Computed values

With r²SCAN+rVV10, we obtain for the reaction O-B(NMe2)2* + H2O → O-B(NMe2)(OH)* + HNMe2 (co-reactant's ligand exchange; following O-H* + B(NMe2)3 → O-B(NMe2)2* + HNMe2; the grafted B is bonded to one O of the surface) on α-cristobalite SiO2(101) slab with 4.9 single Si–OH groups per square nanometer of surface (1.63 nm² cell) a final-state B–O bond length (new bond) of 1.40 Å and a final-state H–O bond length (new bond) of 0.97 Å.